DFT results

* InAlO3 (No. 161), (11-20)-plane biaxial strain: +1%, cell clamped out of plane: PBEsol conduction-band effective mass 0.28 m0